crystal; case; theory; remark; mean length of the Si-Mo bonds to the surface [Å]; mean length of the C-Mo bonds to the surface [Å]; mean Bader charge of a molecule's largest adsorbed fragment [e]; change in the cell's dipole moment from the uninhibited surface (positive if its positive end points outward) [e Å]
clean Mo(110) surface; full inhibitor layer of chlorotrimethylsilane (bound by SiMe3Cl → SiC3H9* + Cl*), in-plane cell area 1.54 nm², areal density of 2.0 molecules/nm²; r²SCAN+rVV10; its electronic state is in doubt; 2.71; 2.65; -0.39; 0.99